First-principles data

formula  case  method  remark  adsorption energy (negative if bound) [eV]
O₂ adsorbed on the clean La₂O₃(0001) surface of the hexagonal phase  molecular adsorption, coverage 0.83 nm⁻²  RPBE-D3//r2SCAN+rVV10  not checked against measurements  -0.07